BaCu₃O₄ (Cmmm), +1.5% uniaxial deformation along [001]
functional: r2SCAN-L
remark: doubtful
net moment: 0.12 μB per atom

VSe (P6₃/mmc), under biaxial strain of -2% in the (0001) plane
functional: PBEsol
remark: not the ground state
net moment: 0.94 μB per atom

SnV2S5Te (P3m1)
functional: PBEsol+SOC
net moment: 0.16 μB per atom

Fe₃N₂ (I4/mmm), FM state
functional: r²SCAN
net moment: 1.80 μB per atom

BaMnOsO₆ (P312)
functional: r²SCAN
net moment: 0.56 μB per atom

BiVCl₆ (R3̄), +2% uniaxial deformation along [0001]
functional: HSEsol
net moment: 0.25 μB per atom

Tl₂FeSe₂ (Ibam)
functional: HLE16
remark: not the ground state
net moment: 0.80 μB per atom

Cs2FeBrF6 (I4/mmm), spins ferromagnetic
functional: HSE06
net moment: 0.50 μB per atom

RhCo₃ (P6̄m2)
functional: PBEsol
net moment: 1.40 μB per atom

FePd₄Au (Pmmm), moments alternating up-down-up-down
functional: WC
net moment: 0.00 μB per atom

TaCo2 (Fd-3m), -4.5% uniaxial strain along [111], other dimensions held
functional: HSE06
net moment: 1.09 μB per atom

SrLuFe₂O₅ (P4/mmm)
functional: N12
net moment: 0.65 μB per atom

PuOs2 (P63/mmc)
functional: PBEsol+SOC
net moment: 1.27 μB per atom

Li₄CrFe₃O₈ (P2/m), under biaxial strain of -2.4% in the (001) plane, other dimensions fixed
functional: PBEsol
net moment: 0.37 μB per atom

CoAl2SeO8 (Cmmm)
functional: HSEsol
net moment: 0.08 μB per atom

Ag₂FeCuSb₂O₈ (P4̄)
functional: HSE06
remark: doubtful: it relaxed to a cell whose proportions differ from the given one's by over 8%
net moment: 0.36 μB per atom